First-principles data

| Formula | Space group | Case | Theory | Remark | Result |
|---|---|---|---|---|---|
| wurtzite gallium nitride | P63mc, hexagonal | Li interstitial defect, at the energy minimum of the migration path | DFT-HSE06 | not checked against measurements | lowest eigenvalue of the elastic dipole tensor in charge state +1, with the Fermi level at the VBM (positive for lattice expansion) 4.3 eV; intermediate principal value of the elastic dipole tensor (positive = expansive) for charge state +1, Fermi level at the VBM 7.1 eV; highest principal component of the elastic dipole tensor, P_max (charge state +1, Fermi level at the valence band maximum, positive for expansion of the host) 7.1 eV |
| wurtzite zinc oxide | P63mc, hexagonal | Y incorporated on the Zn sublattice, most stable configuration of each charge state | DFT-HSE06 | not checked against measurements | lowest eigenvalue of the elastic dipole tensor in charge state +1, with the Fermi level at the VBM (positive for lattice expansion) 7.3 eV; intermediate principal value of the elastic dipole tensor (positive = expansive) for charge state +1, Fermi level at the VBM 11.8 eV; highest principal component of the elastic dipole tensor, P_max (charge state +1, Fermi level at the valence band maximum, positive for expansion of the host) 11.8 eV |
| zincblende zinc selenide | F-43m, cubic | H interstitial defect, most stable configuration of each charge state | DFT-r2SCAN | not checked against measurements | lowest eigenvalue of the elastic dipole tensor in charge state -1, with the Fermi level at the VBM (positive for lattice expansion) -0.1 eV; intermediate principal value of the elastic dipole tensor (positive = expansive) for charge state -1, Fermi level at the VBM 1.8 eV; highest principal component of the elastic dipole tensor, P_max (charge state -1, Fermi level at the valence band maximum, positive for expansion of the host) 2.7 eV |
| o-hafnium oxide | Pca21, orthorhombic | C incorporated on the O sublattice next to a H interstitial defect, most stable configuration of each charge state | DD-r²SCAN | not checked against measurements | lowest eigenvalue of the elastic dipole tensor in charge state -3, with the Fermi level at the VBM (positive for lattice expansion) 8.4 eV; intermediate principal value of the elastic dipole tensor (positive = expansive) for charge state -3, Fermi level at the VBM 18.9 eV; highest principal component of the elastic dipole tensor, P_max (charge state -3, Fermi level at the valence band maximum, positive for expansion of the host) 27.2 eV |
| beta-Ga2O3 | C2/m | N on O's site next to Ti on Ga's site, in its lowest form at each charge | DFT-HSE06 | not checked against measurements | lowest principal elastic dipole moment at charge 0 (positive sign: defect expands the lattice) 1.8 eV; intermediate principal elastic dipole component, charge 0 (sign convention: positive = expansive) 2.9 eV; largest principal value of the elastic dipole tensor in charge state 0 (positive for lattice expansion) 3.1 eV |
| 3C-silicon carbide | F-43m, cubic | missing C atom next to a missing Si atom, most stable configuration of each charge state | DFT-HSE06 | not checked against measurements | lowest eigenvalue of the elastic dipole tensor in charge state -1, with the Fermi level at the VBM (positive for lattice expansion) -7.4 eV; intermediate principal value of the elastic dipole tensor (positive = expansive) for charge state -1, Fermi level at the VBM 0.5 eV; highest principal component of the elastic dipole tensor, P_max (charge state -1, Fermi level at the valence band maximum, positive for expansion of the host) 1.6 eV |
| diamond cubic silicon | - | N substitutional, most stable configuration of each charge state | DFT-r2SCAN | - | lowest principal elastic dipole moment at charge 0 (positive sign: defect expands the lattice) -16.8 eV; intermediate principal elastic dipole component, charge 0 (sign convention: positive = expansive) -16.8 eV; largest principal value of the elastic dipole tensor in charge state 0 (positive for lattice expansion) -0.3 eV |
| low quartz (silica) | - | Fe interstitial defect, most stable configuration of each charge state | DFT-r2SCAN | the supercell may bias an open shell's anisotropy; not checked against measurements | lowest eigenvalue of the elastic dipole tensor in charge state +1, with the Fermi level at the VBM (positive for lattice expansion) 1.6 eV; intermediate principal value of the elastic dipole tensor (positive = expansive) for charge state +1, Fermi level at the VBM 1.8 eV; highest principal component of the elastic dipole tensor, P_max (charge state +1, Fermi level at the valence band maximum, positive for expansion of the host) 4.7 eV |
| wurtzite aluminum nitride | - | H interstitial defect next to a N self-interstitial, most stable configuration of each charge state | DFT-r2SCAN | not checked against measurements | lowest eigenvalue of the elastic dipole tensor in charge state +1, with the Fermi level at the VBM (positive for lattice expansion) 10.2 eV; intermediate principal value of the elastic dipole tensor (positive = expansive) for charge state +1, Fermi level at the VBM 15.8 eV; highest principal component of the elastic dipole tensor, P_max (charge state +1, Fermi level at the valence band maximum, positive for expansion of the host) 25.0 eV |
| beta-Si3N4 | P63/m | C on N's site next to O on N's site, in its lowest form at each charge | DD-r²SCAN | not checked against measurements | lowest principal elastic dipole moment at charge 0 (positive sign: defect expands the lattice) -2.0 eV; intermediate principal elastic dipole component, charge 0 (sign convention: positive = expansive) 5.8 eV; largest principal value of the elastic dipole tensor in charge state 0 (positive for lattice expansion) 6.4 eV |
| ordered Hf0.5Zr0.5O2 | Pc, monoclinic | Co incorporated on the Hf sublattice, ordered phase of the alloy, minimum-energy defect configuration at each q | DFT-HSE06 | the supercell may bias an open shell's anisotropy; not checked against measurements | lowest eigenvalue of the elastic dipole tensor in charge state -1, with the Fermi level at the VBM (positive for lattice expansion) -4.3 eV; intermediate principal value of the elastic dipole tensor (positive = expansive) for charge state -1, Fermi level at the VBM -2.5 eV; highest principal component of the elastic dipole tensor, P_max (charge state -1, Fermi level at the valence band maximum, positive for expansion of the host) 3.5 eV |
| cubic diamond (carbon) | - | Co interstitial defect, at the energy minimum of the migration path | DFT-HSE06 | a rival form or path lies close; the same calculation in r2SCAN missed its lab check | lowest principal elastic dipole moment at charge 0 (positive sign: defect expands the lattice) 21.8 eV; intermediate principal elastic dipole component, charge 0 (sign convention: positive = expansive) 58.7 eV; largest principal value of the elastic dipole tensor in charge state 0 (positive for lattice expansion) 58.7 eV |
| sinoite (disilicon dinitride oxide) | - | H interstitial defect next to a H interstitial defect, most stable configuration of each charge state | DFT-r2SCAN | not checked against measurements | lowest principal elastic dipole moment at charge 0 (positive sign: defect expands the lattice) 3.9 eV; intermediate principal elastic dipole component, charge 0 (sign convention: positive = expansive) 4.1 eV; largest principal value of the elastic dipole tensor in charge state 0 (positive for lattice expansion) 6.8 eV |
| magnesium oxide | Fm-3m, cubic | H interstitial defect, at the energy minimum of the migration path | DFT-HSE06 | a rival form or path lies close; not checked against measurements | lowest eigenvalue of the elastic dipole tensor in charge state +1, with the Fermi level at the VBM (positive for lattice expansion) 1.4 eV; intermediate principal value of the elastic dipole tensor (positive = expansive) for charge state +1, Fermi level at the VBM 6.8 eV; highest principal component of the elastic dipole tensor, P_max (charge state +1, Fermi level at the valence band maximum, positive for expansion of the host) 6.8 eV |
| sapphire (alumina) | - | Ga incorporated on the Al sublattice, most stable configuration of each charge state | DFT-HSE06 | not checked against measurements | lowest principal elastic dipole moment at charge 0 (positive sign: defect expands the lattice) 4.1 eV; intermediate principal elastic dipole component, charge 0 (sign convention: positive = expansive) 5.0 eV; largest principal value of the elastic dipole tensor in charge state 0 (positive for lattice expansion) 5.0 eV |
| cubic yttrium oxide | - | missing O atom next to a missing Y atom, most stable configuration of each charge state | DFT-r2SCAN | a doubtful electronic state; not checked against measurements | lowest eigenvalue of the elastic dipole tensor in charge state -3, with the Fermi level at the VBM (positive for lattice expansion) 8.1 eV; intermediate principal value of the elastic dipole tensor (positive = expansive) for charge state -3, Fermi level at the VBM 9.0 eV; highest principal component of the elastic dipole tensor, P_max (charge state -3, Fermi level at the valence band maximum, positive for expansion of the host) 20.5 eV |
| rutile germanium dioxide | - | F interstitial defect, at the energy minimum of the migration path | DFT-r2SCAN | a rival form or path lies close; not checked against measurements | lowest eigenvalue of the elastic dipole tensor in charge state -1, with the Fermi level at the VBM (positive for lattice expansion) 6.7 eV; intermediate principal value of the elastic dipole tensor (positive = expansive) for charge state -1, Fermi level at the VBM 10.4 eV; highest principal component of the elastic dipole tensor, P_max (charge state -1, Fermi level at the valence band maximum, positive for expansion of the host) 15.6 eV |
| monoclinic ZrO2 | P21/c | Ti on Zr's site, in its lowest form at each charge | DFT-r2SCAN | not checked against measurements | lowest principal elastic dipole moment at charge 0 (positive sign: defect expands the lattice) -9.9 eV; intermediate principal elastic dipole component, charge 0 (sign convention: positive = expansive) -6.6 eV; largest principal value of the elastic dipole tensor in charge state 0 (positive for lattice expansion) -4.7 eV |
| bixbyite indium oxide | Ia-3, cubic | F incorporated on the O sublattice next to a F interstitial defect, most stable configuration of each charge state | DD-r²SCAN | the supercell may bias an open shell's anisotropy; not checked against measurements | lowest eigenvalue of the elastic dipole tensor in charge state +1, with the Fermi level at the VBM (positive for lattice expansion) 5.9 eV; intermediate principal value of the elastic dipole tensor (positive = expansive) for charge state +1, Fermi level at the VBM 10.4 eV; highest principal component of the elastic dipole tensor, P_max (charge state +1, Fermi level at the valence band maximum, positive for expansion of the host) 13.9 eV |
| rhombohedral LaAlO3 | R-3c | F on O's site next to interstitial H, in its lowest form at each charge | DFT-r2SCAN | rough, as the host's stress is far from linear; the pair may not be bound; not checked against measurements | lowest eigenvalue of the elastic dipole tensor in charge state +2, with the Fermi level at the VBM (positive for lattice expansion) 2.4 eV; intermediate principal value of the elastic dipole tensor (positive = expansive) for charge state +2, Fermi level at the VBM 4.3 eV; highest principal component of the elastic dipole tensor, P_max (charge state +2, Fermi level at the valence band maximum, positive for expansion of the host) 12.7 eV |
| hexagonal lanthanum oxide | P-3m1, trigonal | Al incorporated on the La sublattice next to a missing O atom, most stable configuration of each charge state | DFT-HSE06 | not checked against measurements | lowest eigenvalue of the elastic dipole tensor in charge state +2, with the Fermi level at the VBM (positive for lattice expansion) -11.5 eV; intermediate principal value of the elastic dipole tensor (positive = expansive) for charge state +2, Fermi level at the VBM -7.7 eV; highest principal component of the elastic dipole tensor, P_max (charge state +2, Fermi level at the valence band maximum, positive for expansion of the host) 5.6 eV |
| IGZO | P2/m, monoclinic | F interstitial defect, chemically ordered cations, lowest-energy relaxed structure in each charge state | DFT-HSE06 | the supercell may bias an open shell's anisotropy; not checked against measurements | lowest principal elastic dipole moment at charge 0 (positive sign: defect expands the lattice) 8.0 eV; intermediate principal elastic dipole component, charge 0 (sign convention: positive = expansive) 14.0 eV; largest principal value of the elastic dipole tensor in charge state 0 (positive for lattice expansion) 15.0 eV |
| rutile SnO2 | P42/mnm | Ga on Sn's site, in its lowest form at each charge | DFT-HSE06 | the supercell may bias an open shell's anisotropy; not checked against measurements | lowest principal elastic dipole moment at charge 0 (positive sign: defect expands the lattice) -9.5 eV; intermediate principal elastic dipole component, charge 0 (sign convention: positive = expansive) -6.2 eV; largest principal value of the elastic dipole tensor in charge state 0 (positive for lattice expansion) 2.7 eV |
| body-centered cubic tungsten | - | F interstitial defect, at the energy minimum of the migration path | RPBE | the same calculation in PBEsol missed its lab check | algebraically smallest eigenvalue of Pij, the elastic dipole tensor (positive if the crystal expands) 21.2 eV; P2, elastic dipole tensor eigenvalue with P1 ≤ P2 ≤ P3 (positive for expansion) 21.2 eV; elastic dipole tensor, max. principal value (> 0 for expansion) 22.9 eV |
| L12 scandium trialuminide | - | Rh incorporated on the Al sublattice | RPBE | not checked against measurements | algebraically smallest eigenvalue of Pij, the elastic dipole tensor (positive if the crystal expands) -3.0 eV; P2, elastic dipole tensor eigenvalue with P1 ≤ P2 ≤ P3 (positive for expansion) -0.8 eV; elastic dipole tensor, max. principal value (> 0 for expansion) -0.8 eV |
| zincblende Si0.5Ge0.5 | - | Cd incorporated on the Si sublattice, ordered phase of the alloy, minimum-energy defect configuration at each q | DFT-r2SCAN | the spin is unsure; not checked against measurements | lowest principal elastic dipole moment at charge 0 (positive sign: defect expands the lattice) 3.5 eV; intermediate principal elastic dipole component, charge 0 (sign convention: positive = expansive) 3.5 eV; largest principal value of the elastic dipole tensor in charge state 0 (positive for lattice expansion) 11.0 eV |
| hafnium silicate | I41/amd, tetragonal | In interstitial defect, at the energy minimum of the migration path | DFT-PBEsol | a rival form or path lies close; not checked against measurements | lowest eigenvalue of the elastic dipole tensor in charge state +3, with the Fermi level at the VBM (positive for lattice expansion) 19.1 eV; intermediate principal value of the elastic dipole tensor (positive = expansive) for charge state +3, Fermi level at the VBM 23.5 eV; highest principal component of the elastic dipole tensor, P_max (charge state +3, Fermi level at the valence band maximum, positive for expansion of the host) 34.7 eV |
| alpha-molybdenum disilicide | I4/mmm, tetragonal | antisite Mo on the Si sublattice | DFT-PBEsol | not checked against measurements | algebraically smallest eigenvalue of Pij, the elastic dipole tensor (positive if the crystal expands) 6.9 eV; P2, elastic dipole tensor eigenvalue with P1 ≤ P2 ≤ P3 (positive for expansion) 8.1 eV; elastic dipole tensor, max. principal value (> 0 for expansion) 11.7 eV |
| zinc-blende GaAs | F-43m | N on As's site next to interstitial H, in its lowest form at each charge | DFT-r2SCAN | - | lowest principal elastic dipole moment at charge 0 (positive sign: defect expands the lattice) -9.4 eV; intermediate principal elastic dipole component, charge 0 (sign convention: positive = expansive) -9.4 eV; largest principal value of the elastic dipole tensor in charge state 0 (positive for lattice expansion) 4.1 eV |